Task: estimate the r²SCAN result for In5TaHf6 (Cmmm, no. 65).
Answer: Hf 5d PDOS at EF (states/eV/Hf atom) 0.76, Ta 5d PDOS at EF (states/eV/Ta atom) 0.76, In 5s PDOS at EF (states/eV/In atom) 0.016 and In 5p PDOS at EF (states/eV/In atom) 0.23

Task: estimate the r²SCAN result for NiTiY (P4/nmm, no. 129).
Answer: unscreened intraband plasma energy 3.34 eV, smallest principal value of unscreened ħω_p 3.03 eV, ħω of the lowest plasmon 14.05 eV, opaque-surface solar absorptance α_sol 48 %, visible light transmission (VLT) through a 10 nm film 26 % and energy width ΔE of the hyperbolic window 0.00 eV

Task: estimate the r²SCAN result for Cu3Li4RbF12 (Im-3, no. 204).
Answer: formation enthalpy -2.45 eV atom⁻¹

Q: What does r²SCAN give for bcc silver?
A: The L* value is 99, the a* value is -1, the b* coordinate in CIELAB colour space is 2 and the CIELAB chroma C* is 3.

Q: What does r2SCAN+rVV10 give for NpTl2K3S6 (C2/m, no. 12)?
A: The formation enthalpy is -1.14 eV atom⁻¹.

Q: What does r²SCAN give for Cu4TiMg2Sc (P4/mmm, no. 123)?
A: The unsigned quadrupole coupling constant (QCC) of Ti is 1.07 MHz, the position of the highest-frequency peak in the titanium NQR spectrum is 0.229 MHz, the copper electric field gradient (Vzz) is -0.38 ×10²¹ V/m², the quadrupole asymmetry parameter for copper is 0.70, the unsigned quadrupole coupling constant (QCC) of Cu is 2.03 MHz and the position of the highest-frequency peak in the copper NQR spectrum is 1.10 MHz.

Task: estimate the r²SCAN result for V4GaC2S (P-6m2).
Answer: nearest-neighbour V–C distance 2.01 Å, nearest-neighbour V–S distance 2.40 Å and nearest-neighbour V–Ga distance 2.71 Å

Q: What does r2SCAN+rVV10 give for BiEu2Ba2AsO (I4mm, no. 107)?
A: The Eu spin moment magnitude (with SOC) is 6.62 μB and the net μ_spin (SOC) is 13.93 μB per formula unit.